{"compound": "HfRh2Co", "space_group": "P4/mmm", "system": "neutral cobalt-on-hafnium antisite, 32-site supercell, all Δμ = 0 relative to the elemental phases", "method": "MACE-MPA-0 (machine-learned potential)", "defect formation energy [eV]": 3.02}
{"compound": "Sc7Rh2Se2", "space_group": "Imm2", "method": "r2SCAN", "volume [Å³ per atom]": 20.3}
{"compound": "A15 niobium-germanium", "system": "substitutional potassium on the niobium site, 1-in-24 replacement", "method": "PBEsol", "substitution energy [eV]": 4.58}
{"compound": "Ru2Rh3CoAl6", "space_group": "I4/mmm", "system": "neutral ruthenium-on-aluminum antisite (next to 4 Rh and 4 Ru), cell size N_atoms = 24", "method": "PBEsol", "density of states within about 0.4 eV of the Fermi level [states/eV per atom]": 0.380, "spin polarisation near the Fermi level [%]": -8.77, "largest spin moment on one atom [μB]": 1.009}
{"compound": "Y8IrZn2", "space_group": "C2/m", "system": "(100) face, t_film = 8.4 Å", "method": "PBEsol", "density of states within about 0.2 eV of the Fermi level [states/eV per atom]": 1.241}
{"compound": "BaCa3Ge2", "space_group": "Pmc21", "method": "LDA", "calculated band gap [eV]": 0.15}
{"compound": "Cd5STe4", "space_group": "Imm2", "method": "HSE06", "calculated band gap [eV]": 1.32}
{"compound": "PtAs", "space_group": "P63/mmc", "system": "(10-10) face, t_film = 6.7 Å", "method": "HSE06", "remark": "doubtful: it includes the strain energy of another functional's geometry", "surface energy [J/m²]": 0.59}
{"compound": "Co2Pt2NiAl", "space_group": "C2/m", "method": "MACE-MPA-0 (machine-learned potential)", "energy of formation [eV per atom]": -0.32}
{"compound": "Y7Pt3", "space_group": "P63mc", "system": "neutral interstitial hydrogen atom, 40-atom host supercell, Pt-rich regime", "method": "PET-OMAD-S (machine-learned potential)", "defect formation energy [eV]": -1.01}
{"compound": "Ti4ZnN2", "space_group": "Cmcm", "system": "neutral titanium-on-zinc antisite, 42-site supercell, all Δμ = 0 relative to the elemental phases", "method": "PBEsol", "defect formation energy [eV]": 1.99}
{"compound": "Pd4NiCu3", "space_group": "P4/mmm", "method": "PBEsol+DMFT", "largest lasting moment of a d shell in the paramagnet [μB]": 0.908, "largest instantaneous moment of a d shell [μB]": 1.056}